Simulation summary

HSE06 + spin-orbit coupling run on ZnGeN2 (P21/c), electron carriers finished: 600 K Seebeck coefficient when doped to 1e+18 carriers per cubic centimeter = -394 μV/K, 600 K Seebeck coefficient when doped to 1e+19 carriers per cubic centimeter = -205 μV/K, 600 K Seebeck coefficient when doped to 1e+20 carriers per cubic centimeter = -66 μV/K
HSE06 + spin-orbit coupling run on In4SeS5 (Pmmn), electron carriers finished: 600 K Seebeck coefficient when doped to 1e+18 carriers per cubic centimeter = -344 μV/K, 600 K Seebeck coefficient when doped to 1e+19 carriers per cubic centimeter = -162 μV/K, 600 K Seebeck coefficient when doped to 1e+20 carriers per cubic centimeter = -51 μV/K
r2SCAN + spin-orbit coupling run on ZnSiP (C2/m), electron carriers (remark: The undoped crystal's own electrons and holes change the coefficient by 10 μV/K or more up to 10¹⁹ per cm³ at 300 K, up to 10¹⁹ at 600 K and up to 10²⁰ at 900 K, and the second set's often at heavier doping and lower temperature too. Those values hang on the overlap, and on giving electrons and holes the same relaxation time. r2SCAN can close a real gap. HSE06 gives these bands a gap of 0.37 eV) finished: 600 K Seebeck coefficient when doped to 1e+18 carriers per cubic centimeter = -24 μV/K, 600 K Seebeck coefficient when doped to 1e+19 carriers per cubic centimeter = -57 μV/K, 600 K Seebeck coefficient when doped to 1e+20 carriers per cubic centimeter = -121 μV/K, 600 K Seebeck coefficient when doped to 1e+21 carriers per cubic centimeter = -83 μV/K
r2SCAN + spin-orbit coupling run on LiClO4 (Pnma), electron carriers finished: 600 K Seebeck coefficient when doped to 1e+18 carriers per cubic centimeter = -567 μV/K, 600 K Seebeck coefficient when doped to 1e+19 carriers per cubic centimeter = -370 μV/K, 600 K Seebeck coefficient when doped to 1e+20 carriers per cubic centimeter = -184 μV/K, 600 K Seebeck coefficient when doped to 1e+21 carriers per cubic centimeter = -62 μV/K
r2SCAN + spin-orbit coupling run on CuZrSiAs (P4/nmm), electron carriers (remark: The undoped crystal's own electrons and holes change the coefficient by 10 μV/K or more up to 10²¹ per cm³ at 300 K, up to 10²¹ at 600 K and up to 10²¹ at 900 K, and the second set's often at heavier doping and lower temperature too. Those values hang on the overlap, and on giving electrons and holes the same relaxation time. r2SCAN can close a real gap. HSE06 gives these bands no gap) finished: 600 K Seebeck coefficient when doped to 1e+18 carriers per cubic centimeter = -14 μV/K, 600 K Seebeck coefficient when doped to 1e+19 carriers per cubic centimeter = -14 μV/K, 600 K Seebeck coefficient when doped to 1e+20 carriers per cubic centimeter = -14 μV/K, 600 K Seebeck coefficient when doped to 1e+21 carriers per cubic centimeter = -8 μV/K
HSE06 + spin-orbit coupling run on SnAu2F8 (P-1), p-type carriers (remark: The holes are so heavy that they may hop rather than move in bands, which the calculation assumes) finished: 600 K Seebeck coefficient when doped to 1e+18 carriers per cubic centimeter = 813 μV/K, 600 K Seebeck coefficient when doped to 1e+19 carriers per cubic centimeter = 614 μV/K, 600 K Seebeck coefficient when doped to 1e+20 carriers per cubic centimeter = 415 μV/K, 600 K Seebeck coefficient when doped to 1e+21 carriers per cubic centimeter = 213 μV/K
r2SCAN + spin-orbit coupling run on SrMgP2O7 (P21/c), electrons finished: 600 K Seebeck coefficient when doped to 1e+18 carriers per cubic centimeter = -492 μV/K, 600 K Seebeck coefficient when doped to 1e+19 carriers per cubic centimeter = -296 μV/K, 600 K Seebeck coefficient when doped to 1e+20 carriers per cubic centimeter = -122 μV/K
r2SCAN + spin-orbit coupling run on NbBiBaO6 (P-31c), electron carriers finished: 600 K Seebeck coefficient when doped to 1e+18 carriers per cubic centimeter = -612 μV/K, 600 K Seebeck coefficient when doped to 1e+19 carriers per cubic centimeter = -414 μV/K, 600 K Seebeck coefficient when doped to 1e+20 carriers per cubic centimeter = -219 μV/K, 600 K Seebeck coefficient when doped to 1e+21 carriers per cubic centimeter = -52 μV/K
HSE06 + spin-orbit coupling run on Na2CS3 (C2/c), electron carriers finished: 600 K Seebeck coefficient when doped to 1e+18 carriers per cubic centimeter = -637 μV/K, 600 K Seebeck coefficient when doped to 1e+19 carriers per cubic centimeter = -439 μV/K, 600 K Seebeck coefficient when doped to 1e+20 carriers per cubic centimeter = -245 μV/K, 600 K Seebeck coefficient when doped to 1e+21 carriers per cubic centimeter = -82 μV/K
r2SCAN + spin-orbit coupling run on Li6Si2O7 (P-421m), p-type carriers (remark: The holes are so heavy that they may hop rather than move in bands, which the calculation assumes) finished: 600 K Seebeck coefficient when doped to 1e+18 carriers per cubic centimeter = 850 μV/K, 600 K Seebeck coefficient when doped to 1e+19 carriers per cubic centimeter = 652 μV/K, 600 K Seebeck coefficient when doped to 1e+20 carriers per cubic centimeter = 454 μV/K, 600 K Seebeck coefficient when doped to 1e+21 carriers per cubic centimeter = 256 μV/K
HSE06 + spin-orbit coupling run on Ag5AsO4F2 (Amm2), electron carriers finished: 600 K Seebeck coefficient when doped to 1e+18 carriers per cubic centimeter = -454 μV/K, 600 K Seebeck coefficient when doped to 1e+19 carriers per cubic centimeter = -260 μV/K, 600 K Seebeck coefficient when doped to 1e+20 carriers per cubic centimeter = -98 μV/K
HSE06 + spin-orbit coupling run on BaGe2S5 (Fd-3m), electron carriers finished: 600 K Seebeck coefficient when doped to 1e+18 carriers per cubic centimeter = -674 μV/K, 600 K Seebeck coefficient when doped to 1e+19 carriers per cubic centimeter = -476 μV/K, 600 K Seebeck coefficient when doped to 1e+20 carriers per cubic centimeter = -279 μV/K, 600 K Seebeck coefficient when doped to 1e+21 carriers per cubic centimeter = -96 μV/K